* VAsO5 in P-1, +1% biaxial strain in the (001) plane: PBE+D3(BJ) (remark: doubtful) hole mass (harmonic mean over directions) 7.212 m_e
* SiC in P-6m2, +2% uniaxial strain along [1-100], other dimensions held: DFT-PBEsol (remark: doubtful) hole mass (harmonic mean over directions) 0.717 m_e [observed: unstrained SiC (alpha, wurtzite, P63mc): hole mass 1 m_e (300 K)]
* ordered GaP0.25As0.75 in Cm, no. 8: DFT-PBE hole mass (harmonic mean over directions) 0.077 m_e
* bismuth niobate in P-4m2, no. 115: DFT-r2SCAN hole mass (harmonic mean over directions) 0.740 m_e